First-principles data

At the r²SCAN+rVV10 level, non-crystalline Al0.46La0.24B0.16Si0.14O1.57 (remark: a learned potential made the glass; this method failed its lab check; its conductivities tend to be low) shows a Allen-Feldman thermal conductivity (600 K) of 0.950 W/(m K). At the r²SCAN with HSE06's shift level, non-crystalline aluminum hafnium oxynitride (Al0.92Hf0.08O1.178N0.241) (remark: a learned potential made the glass) shows a computed Tauc gap of 4.925 eV and a refractive index at 633 nm of 1.803. According to DFT-r2SCAN, a-Ni0.59Zr0.34Cu0.07 (remark: a learned potential made the glass; this method failed its lab check) has a total thermal conductivity at 300 K of 5.07 W/(m K), an electronic thermal conductivity at 300 K of 4.35 W/(m K) and a vibrational thermal conductivity at 300 K of 0.72 W/(m K). At the r²SCAN+rVV10 level, non-crystalline yttrium-oxygen (40 at.% Y and 60 at.% O) (remark: a learned potential made the glass; this method failed its lab check; its conductivities tend to be low) shows a Allen-Feldman thermal conductivity at 300 K of 0.923 W/(m K) and a thermal diffusivity at 300 K of 0.407 mm²/s.